Simulation summary

[r2SCAN meta-GGA] hexagonal BiRh2Sb (P-6m2): ΔE_f = -0.3 eV per atom
[HSE06 hybrid DFT] LiHgB3O6 (P21/c): ΔE_f = -2.1 eV per atom
[r2SCAN meta-GGA] trigonal Al3Li2Ni (P-3m1): ΔE_f = -0.3 eV per atom
[r2SCAN+rVV10] rhombohedral C3Y5 (R-3m): ΔE_f = -0.4 eV per atom
[r2SCAN meta-GGA] monoclinic C3KN3Pt (C2): ΔE_f = -0.1 eV per atom
[r2SCAN meta-GGA] PdCuH2 (P-4m2): ΔE_f = 0.0 eV per atom
[r2SCAN meta-GGA] Y3Sb5O12 (I-43m): ΔE_f = -2.4 eV per atom
[r2SCAN meta-GGA] pyrochlore lutetium titanate: ΔE_f = -3.6 eV per atom
[r2SCAN meta-GGA] tetragonal TaAs (tantalum arsenide) (I4_1md): ΔE_f = -0.6 eV per atom
[r2SCAN meta-GGA] trigonal AgBLi2 (P-3m1): ΔE_f = -0.1 eV per atom
[r2SCAN+rVV10] hexagonal NbScTe2 (P6_3/mmc), nonmagnetic calculation: ΔE_f = -0.7 eV per atom
[r2SCAN meta-GGA] tetragonal AuBe2Cu (P4/mmm): ΔE_f = -0.1 eV per atom
[r2SCAN meta-GGA] tetragonal FLuS (P4/nmm): ΔE_f = -3.2 eV per atom
[DFT-LDA] monoclinic BiO6RbTi2 (Pm): ΔE_f = -2.7 eV per atom
[r2SCAN meta-GGA] orthorhombic CuRh2SnTl2 (Cmmm): ΔE_f = -0.1 eV per atom
[r2SCAN+rVV10] rhombohedral ZrNI (zirconium nitride iodide) (R-3m): ΔE_f = -1.7 eV per atom